Calculated properties

compound, symmetry, method, remark, result
F3NZn3, "Pm-3m, cubic", DFT (PBEsol), -, hole eff. mass (directional harmonic avg.) 0.709 m_e; Voigt–Reuss–Hill shear modulus 56.29 GPa; E_VRH 149.0 GPa; C11 220.7 GPa; C12 100.3 GPa
ordered PbS0.4Se0.6, "R3m, rhombohedral", DFT-LDA, -, hole eff. mass (directional harmonic avg.) 0.542 m_e
Mg3N6Ti2Zr, "C2/m, monoclinic", BLYP, -, hole eff. mass (directional harmonic avg.) 0.446 m_e; MgTiN2–MgZrN2 mixing energy (R-3m endmembers as reference) 19.62 meV/atom
AsNa3Se4, "I-43m, cubic", TASK, -, hole eff. mass (directional harmonic avg.) 0.865 m_e
ordered MgSe0.8Te0.2, "R3m, rhombohedral", TASK, -, hole eff. mass (directional harmonic avg.) 0.588 m_e
Na3H2At, I4/mmm, rev-vdW-DF2, -, hole eff. mass (directional harmonic avg.) 1.210 m_e
AlCu2InSe3Te, "P1, triclinic", r2SCAN meta-GGA, -, hole eff. mass (directional harmonic avg.) 0.297 m_e
Hg2LiS2Se2Tl, "C2, monoclinic", HISS, -, hole eff. mass (directional harmonic avg.) 0.337 m_e; LiHg2TlS4–LiHg2TlSe4 mixing energy (I-42m endmembers as reference) 2.472 meV/atom
Ca3Se2Te, "P-3m1, trigonal", SOGGA, -, hole eff. mass (directional harmonic avg.) 0.373 m_e; Voigt–Reuss–Hill shear modulus 31.30 GPa; E_VRH 77.21 GPa; C11 87.34 GPa; C12 24.64 GPa
LaAgOSe, P4/nmm, rMS-RPBEl, -, hole eff. mass (directional harmonic avg.) 0.521 m_e
Ca2CdO6Se, "R-3, rhombohedral", r²SCAN+D3(BJ)-ATM, doubtful, hole eff. mass (directional harmonic avg.) 2.485 m_e
AsO8PTl6, "P3, trigonal", DFT-LDA, -, hole eff. mass (directional harmonic avg.) 1.276 m_e
GaNbO4, "F-43m, cubic", WC, doubtful, hole eff. mass (directional harmonic avg.) 3.528 m_e
LaNbO8Si2, "I-4m2, tetragonal", DFT (PBEsol), doubtful, hole eff. mass (directional harmonic avg.) 1.256 m_e
AgAlMg2S4, "I-42m, tetragonal", DFT-LDA, -, hole eff. mass (directional harmonic avg.) 1.662 m_e
C2In4SSe, "I-4, tetragonal", DFT (PBEsol), -, hole eff. mass (directional harmonic avg.) 0.127 m_e; Voigt–Reuss–Hill shear modulus 36.29 GPa; E_VRH 94.90 GPa; C11 116.0 GPa; C12 65.65 GPa